Calculated properties

formula; space group; case; method; remark; principal ²⁷Al hyperfine coupling of smallest magnitude [MHz]; intermediate-magnitude principal value of the ²⁷Al hyperfine tensor [MHz]; largest-magnitude principal component of A(²⁷Al) [MHz]
sapphire (Al2O3); -; Zr on the Al site complexed with Zr on the Al site (Zr_Al–Zr_Al), charge +1, spin 1/2, about D3 symmetry, nucleus: Al with 6 O at 1.84 to 1.97 Å, 3.27 Å from the atom with the most spin, mean of 6 alike; HSE; the isotropic part lacks core polarization; 0.33; 0.48; 1.30
wurtzite AlN; P63mc; Ca on Al's site, charge +1, spin 1, about Cs symmetry, nucleus: Al with 4 N at 1.87 to 1.90 Å, 4.54 Å from the atom with the most spin, mean of 2 alike; HSE; the isotropic part lacks core polarization; 0.68; 0.73; 3.13
cubic diamond (C); -; substitutional Be impurity complexed with a substitutional Al impurity (Be_C–Al_C), charge 0, spin 1/2, about Cs symmetry, nucleus: Al with 6 C at 1.87 to 2.22 Å and 1 Be at 1.94 Å, part of the defect, 1.97 Å from the atom with the most spin; HSE; the isotropic part lacks core polarization; -42.0; -80.0; -83.1